First-principles data

When rhombohedral In$_{2}$KCsCl$_{6}$ (R3) is calculated with WC (remark: doubtful: it includes the strain energy of another functional's geometry), the energy of mixing from KInCl3 and CsInCl3 in the R3 structure is 3.395 meV/atom.